DFT results

| crystal | symmetry | system | method | average volume per atom [Å3/atom] |
|---|---|---|---|---|
| orthorhombic MgScGe2 | Amm2, No. 38 | biaxially strained by -1.6% in the (001) plane | PET-OMAD-S (machine-learned potential) | 18 |
| monoclinic WMoGe2Si2 | C2/m, No. 12 | biaxially strained by -1.5% in the (010) plane | PBEsol | 14 |